Calculated properties

Compound, Case, Method, Remark, Result
cadmium–hafnium neutral-atom pair in isolation, "lowest electronic state found, the interaction energy over the bare nuclei's repulsion", scalar-relativistic r2SCAN, not checked against measurements, screening function at r = 0.4 Å 0.0623; screening function at r = 0.45 Å 0.0484; screening function at r = 0.5 Å 0.0379; screening function at r = 0.6 Å 0.0244; screening function at r = 0.7 Å 0.0163; screening function at r = 0.8 Å 0.0109
rubidium–tantalum neutral-atom pair in isolation, "lowest electronic state found, the interaction energy over the bare nuclei's repulsion", scalar-relativistic r2SCAN, "not checked against measurements; lacks spin-orbit coupling, which matters here", screening function at r = 1.1 Å 0.00411; screening function at r = 1.2 Å 0.00296; screening function at r = 1.3 Å 0.00215; screening function at r = 1.4 Å 0.00155; screening function at r = 1.5 Å 0.00111; screening function at r = 1.6 Å 0.000796
an isolated pair of neutral H and W atoms, "lowest electronic state found, the interaction energy over the bare nuclei's repulsion", scalar-relativistic r2SCAN, "not checked against measurements; lacks spin-orbit coupling, which matters here", screening function at r = 0.45 Å 0.0745; screening function at r = 0.5 Å 0.0610; screening function at r = 0.6 Å 0.0411; screening function at r = 0.7 Å 0.0278; screening function at r = 0.8 Å 0.0187; screening function at r = 0.9 Å 0.0121
silicon–bismuth neutral-atom pair in isolation, "lowest electronic state found, the interaction energy over the bare nuclei's repulsion", scalar-relativistic r2SCAN, not checked against measurements, screening function at r = 0.6 Å 0.0352; screening function at r = 0.7 Å 0.0249; screening function at r = 0.8 Å 0.0175; screening function at r = 0.9 Å 0.0122